Formula & Space group & System & Method & Result \\
\hline
rhombohedral MoCu2Br6 & R-3, #148 & - & rVV10 & mean density of states in a window of roughly ±0.2 eV centred on EF 0.531 states/eV per atom; spin polarization near EF 97.86 %; GH 8.11 GPa; Young's modulus (Voigt–Reuss–Hill average) 21.80 GPa; C11 44.82 GPa; C12 26.51 GPa \\
Ti4ZnC2Sb & P-6m2 & on the lattice of Ti4AuC2Sb & DFT-HSE06 & mean density of states in a window of roughly ±0.2 eV centred on EF 0.395 states/eV per atom \\
monoclinic AgRbSeTe2 & C2/c, #15 & - & r²SCAN+D4+SOC & mean density of states in a window of roughly ±0.2 eV centred on EF 0.145 states/eV per atom \\
Mg3Cu2Se5 & R-3m & - & DFT-PBEsol & mean density of states in a window of roughly ±0.2 eV centred on EF 0.671 states/eV per atom \\